Computed values

## F₂MnS₆ (C2/m, No. 12)
HSE06 results
net moment: 0.6 μB/atom

## vanadium chromium antimonide V₃Cr₃Sb₂ (R32, No. 155), lattice parameters set to V₃Mo₃Sb₂ values
r2SCAN results
remark: doubtful
net moment: 0.4 μB/atom

## CoCu₃Al₃ intermetallic (R3m, No. 160)
HSE06 results
net moment: 0.2 μB/atom

## vanadium tin platinum selenide VSn₂PtSe₈ (P3m1, No. 156), +1.6% [0001] uniaxial strain
MS-PBEl results
net moment: 0.1 μB/atom

## titanium tantalum vanadium carbide Ti₂TaV₃C₄ (P3̄m1, No. 164), pressure: 4 GPa
r2SCAN results
net moment: 0.2 μB/atom

## Fe₇Ni₂ intermetallic (P3̄m1, No. 164), +3.6% isotropic strain within the (0001) plane
r2SCAN results
net moment: 2.4 μB/atom

## Co₃Ga intermetallic (Fm3̄m, No. 225)
WC results
net moment: 1.0 μB/atom

## Fe4ZnGa3 (R-3m), -1.6% uniaxial strain along [1-100]
HSE06 results
net moment: 1.2 μB/atom

## C₂Cr₂Hf₃N₃ (R3m, No. 160)
MS-B86bl results
net moment: 0.4 μB/atom

## Fe₃Ni intermetallic (P2/m, No. 10), -1% [100] uniaxial strain
PBEsol results
net moment: 2.0 μB/atom

## gadolinium potassium selenide GdKSe₂ (R3̄m, No. 166)
HSE06 results
net moment: 1.8 μB/atom

## potassium rhenium bromide KReBr₆ (R3̄, No. 148), -2% isotropic strain within the (0001) plane
OFR2 results
net moment: 0.2 μB/atom